First-principles data

- O2V(R), (100) slab, 11.3 Å slab: RPBE density of states within about 0.2 eV of the Fermi energy 0.657 states/eV per atom
- MnP-type NiSi in Pnma, (100) surface, 10.3 Å film: WC density of states within about 0.2 eV of the Fermi energy 0.383 states/eV per atom